We ran r²SCAN on orthorhombic Au3In intermetallic (Pmmn, #59) (structure optimized with r2SCAN, axes chosen so that b > c > a) and found that its Sharvin conductance per unit area through the (001) plane is 0.723 ×10¹⁵ S/m², its Sharvin conductance per unit area through the (100) plane is 0.833 ×10¹⁵ S/m², its Sharvin conductance per unit area through the (010) plane is 0.808 ×10¹⁵ S/m², its Sharvin conductance per unit area through the (110) plane is 0.843 ×10¹⁵ S/m², its Sharvin conductance per unit area through the (101) plane is 0.807 ×10¹⁵ S/m² and its Sharvin conductance per unit area through the (011) plane is 0.771 ×10¹⁵ S/m².
We ran LAK on Rb2Au3 (Immm) (r2SCAN structure, axes a < b < c) and found that its Sharvin conductance per unit area through the (111) plane is 0.290 ×10¹⁵ S/m².
When orthorhombic LuPt intermetallic (Pnma, #62) (r2SCAN-relaxed structure, b < c < a) is calculated with PBEsol, the Sharvin conductance per unit area through the (001) plane is 0.404 ×10¹⁵ S/m², the Sharvin conductance per unit area through the (100) plane is 0.506 ×10¹⁵ S/m², the Sharvin conductance per unit area through the (010) plane is 0.587 ×10¹⁵ S/m², the Sharvin conductance per unit area through the (110) plane is 0.562 ×10¹⁵ S/m², the Sharvin conductance per unit area through the (101) plane is 0.437 ×10¹⁵ S/m² and the Sharvin conductance per unit area through the (011) plane is 0.505 ×10¹⁵ S/m².
We ran LAK on orthorhombic lanthanum iridium germanide La2Ir3Ge5 (Ibam, #72) (r2SCAN-optimized geometry with lattice parameters c < a < b) and found that its Sharvin conductance per unit area through the (111) plane is 0.229 ×10¹⁵ S/m².
When YPd (Cmcm) (r2SCAN structure, axes a < c < b) is calculated with LAK, the Sharvin conductance per unit area through the (111) plane is 0.672 ×10¹⁵ S/m².
We ran r²SCAN with spin–orbit coupling on C54 TiGe2 (Fddd) (r2SCAN structure, axes a < b < c) and found that its Sharvin conductance per unit area through the (111) plane is 0.539 ×10¹⁵ S/m².
We ran r²SCAN on skutterudite rhodium triphosphide (geometry optimized at the r²SCAN level) (remark: its Fermi surface is small, so slight doping could change this greatly) and found that its Sharvin conductance per unit area through the (001) plane is 0.0285 ×10¹⁵ S/m², its Sharvin conductance per unit area through the (110) plane is 0.0281 ×10¹⁵ S/m² and its Sharvin conductance per unit area through the (111) plane is 0.0284 ×10¹⁵ S/m².
We ran r²SCAN with spin–orbit coupling on orthorhombic ZrGa2 intermetallic (Cmmm, #65) (structure optimized with r2SCAN, axes chosen so that b > c > a) and found that its Sharvin conductance per unit area through the (111) plane is 0.419 ×10¹⁵ S/m².
When hexagonal LaPdPb intermetallic (P-62m, #189) (geometry optimized at the r²SCAN level) is calculated with PBEsol, the Sharvin conductance per unit area through the (0001) plane is 0.243 ×10¹⁵ S/m², the Sharvin conductance per unit area through the (10-10) plane is 0.141 ×10¹⁵ S/m², the Sharvin conductance per unit area through the (11-20) plane is 0.142 ×10¹⁵ S/m² and the Sharvin conductance per unit area through the (10-11) plane is 0.234 ×10¹⁵ S/m².
When hexagonal zirconium molybdenum phosphide ZrMoP (P-62m, #189) (geometry optimized at the r²SCAN level) is calculated with HSE06, the Sharvin conductance per unit area through the (0001) plane is 0.366 ×10¹⁵ S/m², the Sharvin conductance per unit area through the (10-10) plane is 0.215 ×10¹⁵ S/m², the Sharvin conductance per unit area through the (11-20) plane is 0.217 ×10¹⁵ S/m² and the Sharvin conductance per unit area through the (10-11) plane is 0.339 ×10¹⁵ S/m².
When cubic PtAg3 intermetallic (Pm-3m, #221) is calculated with TASK (remark: not checked against measurements), the Sharvin conductance per unit area through the (001) plane is 0.692 ×10¹⁵ S/m², the Sharvin conductance per unit area through the (110) plane is 0.723 ×10¹⁵ S/m², the Sharvin conductance per unit area through the (111) plane is 0.707 ×10¹⁵ S/m² and the direction-averaged specific Sharvin conductance is 0.701 ×10¹⁵ S/m².
We ran r²SCAN with spin–orbit coupling on orthorhombic molybdenum cobalt boride MoCoB (Pnma, #62) (structure optimized with r2SCAN, axes chosen so that c > a > b) and found that its Sharvin conductance per unit area through the (111) plane is 0.232 ×10¹⁵ S/m².
When LaIr2 (Fd-3m) (r2SCAN structure) is calculated with r²SCAN with spin–orbit coupling, the Sharvin conductance per unit area through the (001) plane is 0.274 ×10¹⁵ S/m², the Sharvin conductance per unit area through the (110) plane is 0.259 ×10¹⁵ S/m² and the Sharvin conductance per unit area through the (111) plane is 0.259 ×10¹⁵ S/m².
We ran HSE06 on orthorhombic SrPb intermetallic (Cmcm, #63) (r2SCAN-optimized geometry with lattice parameters c < a < b) and found that its Sharvin conductance per unit area through the (111) plane is 0.221 ×10¹⁵ S/m².
We ran r²SCAN with spin–orbit coupling on orthorhombic La11Ni4In9 intermetallic (Cmmm, #65) (r2SCAN-optimized geometry with lattice parameters c < a < b) and found that its Sharvin conductance per unit area through the (001) plane is 0.343 ×10¹⁵ S/m², its Sharvin conductance per unit area through the (100) plane is 0.129 ×10¹⁵ S/m², its Sharvin conductance per unit area through the (010) plane is 0.147 ×10¹⁵ S/m², its Sharvin conductance per unit area through the (110) plane is 0.140 ×10¹⁵ S/m², its Sharvin conductance per unit area through the (101) plane is 0.335 ×10¹⁵ S/m² and its Sharvin conductance per unit area through the (011) plane is 0.340 ×10¹⁵ S/m².
When tetragonal Ta2Se8I (I422, #97) (geometry optimized at the r²SCAN level) is calculated with r²SCAN (remark: without dispersion, so weakly bound layers or chains may lie too far apart), the Sharvin conductance per unit area through the (001) plane is 0.123 ×10¹⁵ S/m², the Sharvin conductance per unit area through the (100) plane is 0.0103 ×10¹⁵ S/m², the Sharvin conductance per unit area through the (110) plane is 0.0115 ×10¹⁵ S/m², the Sharvin conductance per unit area through the (101) plane is 0.0743 ×10¹⁵ S/m² and the Sharvin conductance per unit area through the (111) plane is 0.0581 ×10¹⁵ S/m².
We ran HSE06 on orthorhombic zirconium rhodium phosphide ZrRhP (Pnma, #62) (structure optimized with r2SCAN, axes chosen so that c > a > b) (remark: its Fermi surface is small, so slight doping could change this greatly; this method found a gap on its coarse mesh, which may be false) and found that its Sharvin conductance per unit area through the (001) plane is 0.0292 ×10¹⁵ S/m², its Sharvin conductance per unit area through the (100) plane is 0.0278 ×10¹⁵ S/m², its Sharvin conductance per unit area through the (010) plane is 0.0312 ×10¹⁵ S/m², its Sharvin conductance per unit area through the (110) plane is 0.0305 ×10¹⁵ S/m², its Sharvin conductance per unit area through the (101) plane is 0.0294 ×10¹⁵ S/m² and its Sharvin conductance per unit area through the (011) plane is 0.0311 ×10¹⁵ S/m².
When orthorhombic lanthanum nickel phosphide LaNi5P3 (Cmcm, #63) (structure optimized with r2SCAN, axes chosen so that b > c > a) is calculated with PBEsol, the Sharvin conductance per unit area through the (111) plane is 0.460 ×10¹⁵ S/m².
When tetragonal ZrGeSb (P4/nmm, #129) (geometry optimized at the r²SCAN level) is calculated with LAK, the Sharvin conductance per unit area through the (001) plane is 0.208 ×10¹⁵ S/m², the Sharvin conductance per unit area through the (100) plane is 0.515 ×10¹⁵ S/m², the Sharvin conductance per unit area through the (110) plane is 0.439 ×10¹⁵ S/m², the Sharvin conductance per unit area through the (101) plane is 0.476 ×10¹⁵ S/m² and the Sharvin conductance per unit area through the (111) plane is 0.430 ×10¹⁵ S/m².
When delta-dinickel silicide is calculated with PBEsol (remark: not checked against measurements), the Sharvin conductance per unit area through the (001) plane is 0.613 ×10¹⁵ S/m², the Sharvin conductance per unit area through the (100) plane is 0.686 ×10¹⁵ S/m², the Sharvin conductance per unit area through the (010) plane is 0.663 ×10¹⁵ S/m², the Sharvin conductance per unit area through the (110) plane is 0.685 ×10¹⁵ S/m², the Sharvin conductance per unit area through the (101) plane is 0.679 ×10¹⁵ S/m² and the Sharvin conductance per unit area through the (011) plane is 0.654 ×10¹⁵ S/m².
We ran r²SCAN on orthorhombic YNiGa4 intermetallic (Cmcm, #63) (structure optimized with r2SCAN, axes chosen so that b > c > a) and found that its Sharvin conductance per unit area through the (001) plane is 0.515 ×10¹⁵ S/m², its Sharvin conductance per unit area through the (100) plane is 0.537 ×10¹⁵ S/m², its Sharvin conductance per unit area through the (010) plane is 0.363 ×10¹⁵ S/m², its Sharvin conductance per unit area through the (110) plane is 0.526 ×10¹⁵ S/m², its Sharvin conductance per unit area through the (101) plane is 0.523 ×10¹⁵ S/m² and its Sharvin conductance per unit area through the (011) plane is 0.488 ×10¹⁵ S/m².
When cubic calcium palladium germanide Ca5Pd6Ge6 (Im-3m, #229) (geometry optimized at the r²SCAN level) is calculated with HSE06, the Sharvin conductance per unit area through the (001) plane is 0.350 ×10¹⁵ S/m², the Sharvin conductance per unit area through the (110) plane is 0.357 ×10¹⁵ S/m² and the Sharvin conductance per unit area through the (111) plane is 0.325 ×10¹⁵ S/m².
When orthorhombic rhodium germanide Rh5Ge3 (Pbam, #55) (r2SCAN-optimized geometry with lattice parameters c < a < b) is calculated with PBEsol, the Sharvin conductance per unit area through the (001) plane is 0.430 ×10¹⁵ S/m², the Sharvin conductance per unit area through the (100) plane is 0.392 ×10¹⁵ S/m², the Sharvin conductance per unit area through the (010) plane is 0.299 ×10¹⁵ S/m², the Sharvin conductance per unit area through the (110) plane is 0.371 ×10¹⁵ S/m², the Sharvin conductance per unit area through the (101) plane is 0.417 ×10¹⁵ S/m² and the Sharvin conductance per unit area through the (011) plane is 0.421 ×10¹⁵ S/m².
When tetragonal CaPb intermetallic (P4/mmm, #123) (geometry optimized at the r²SCAN level) is calculated with HSE06 (remark: the lattice has imaginary phonons at 295 K in one or more functionals), the Sharvin conductance per unit area through the (001) plane is 0.216 ×10¹⁵ S/m², the Sharvin conductance per unit area through the (100) plane is 0.557 ×10¹⁵ S/m², the Sharvin conductance per unit area through the (110) plane is 0.648 ×10¹⁵ S/m², the Sharvin conductance per unit area through the (101) plane is 0.489 ×10¹⁵ S/m² and the Sharvin conductance per unit area through the (111) plane is 0.602 ×10¹⁵ S/m².
We ran PBEsol on tetragonal strontium nickel germanide SrNi2Ge2 (I4/mmm, #139) (geometry optimized at the r²SCAN level) and found that its Sharvin conductance per unit area through the (001) plane is 0.554 ×10¹⁵ S/m², its Sharvin conductance per unit area through the (100) plane is 0.781 ×10¹⁵ S/m², its Sharvin conductance per unit area through the (110) plane is 0.749 ×10¹⁵ S/m², its Sharvin conductance per unit area through the (101) plane is 0.787 ×10¹⁵ S/m² and its Sharvin conductance per unit area through the (111) plane is 0.756 ×10¹⁵ S/m².
We ran LAK on orthorhombic La2Ni2In intermetallic (Pbam, #55) (r2SCAN-optimized geometry with lattice parameters c < a < b) and found that its Sharvin conductance per unit area through the (001) plane is 0.427 ×10¹⁵ S/m², its Sharvin conductance per unit area through the (100) plane is 0.253 ×10¹⁵ S/m², its Sharvin conductance per unit area through the (010) plane is 0.300 ×10¹⁵ S/m², its Sharvin conductance per unit area through the (110) plane is 0.271 ×10¹⁵ S/m², its Sharvin conductance per unit area through the (101) plane is 0.400 ×10¹⁵ S/m² and its Sharvin conductance per unit area through the (011) plane is 0.426 ×10¹⁵ S/m².
We ran HSE06 on tetragonal tantalum ruthenium boride Ta3Ru5B2 (P4/mbm, #127) (geometry optimized at the r²SCAN level) and found that its Sharvin conductance per unit area through the (001) plane is 0.346 ×10¹⁵ S/m², its Sharvin conductance per unit area through the (100) plane is 0.0491 ×10¹⁵ S/m², its Sharvin conductance per unit area through the (110) plane is 0.0541 ×10¹⁵ S/m², its Sharvin conductance per unit area through the (101) plane is 0.330 ×10¹⁵ S/m² and its Sharvin conductance per unit area through the (111) plane is 0.316 ×10¹⁵ S/m².
When Y2C3 (I-43d) (r2SCAN structure) is calculated with r²SCAN with spin–orbit coupling, the Sharvin conductance per unit area through the (001) plane is 0.131 ×10¹⁵ S/m², the Sharvin conductance per unit area through the (110) plane is 0.134 ×10¹⁵ S/m² and the Sharvin conductance per unit area through the (111) plane is 0.138 ×10¹⁵ S/m².
When LuAuAl (P-62m) (r2SCAN structure) is calculated with r²SCAN, the Sharvin conductance per unit area through the (0001) plane is 0.544 ×10¹⁵ S/m², the Sharvin conductance per unit area through the (10-10) plane is 0.360 ×10¹⁵ S/m², the Sharvin conductance per unit area through the (11-20) plane is 0.367 ×10¹⁵ S/m² and the Sharvin conductance per unit area through the (10-11) plane is 0.545 ×10¹⁵ S/m².
We ran LAK on tetragonal titanium rhenium boride Ti2ReB2 (P4/mbm, #127) (geometry optimized at the r²SCAN level) and found that its Sharvin conductance per unit area through the (001) plane is 0.585 ×10¹⁵ S/m², its Sharvin conductance per unit area through the (100) plane is 0.325 ×10¹⁵ S/m², its Sharvin conductance per unit area through the (110) plane is 0.308 ×10¹⁵ S/m², its Sharvin conductance per unit area through the (101) plane is 0.525 ×10¹⁵ S/m² and its Sharvin conductance per unit area through the (111) plane is 0.482 ×10¹⁵ S/m².
When orthorhombic niobium ruthenium boride NbRuB (Pmma, #51) (r2SCAN-relaxed structure, b < c < a) is calculated with r²SCAN, the Sharvin conductance per unit area through the (001) plane is 0.285 ×10¹⁵ S/m², the Sharvin conductance per unit area through the (100) plane is 0.363 ×10¹⁵ S/m², the Sharvin conductance per unit area through the (010) plane is 0.740 ×10¹⁵ S/m², the Sharvin conductance per unit area through the (110) plane is 0.722 ×10¹⁵ S/m², the Sharvin conductance per unit area through the (101) plane is 0.324 ×10¹⁵ S/m² and the Sharvin conductance per unit area through the (011) plane is 0.678 ×10¹⁵ S/m².
We ran r²SCAN on famatinite-type Cu3AsSe4 (geometry optimized at the r²SCAN level) and found that its Sharvin conductance per unit area through the (001) plane is 0.141 ×10¹⁵ S/m², its Sharvin conductance per unit area through the (100) plane is 0.160 ×10¹⁵ S/m², its Sharvin conductance per unit area through the (110) plane is 0.161 ×10¹⁵ S/m², its Sharvin conductance per unit area through the (101) plane is 0.154 ×10¹⁵ S/m² and its Sharvin conductance per unit area through the (111) plane is 0.157 ×10¹⁵ S/m².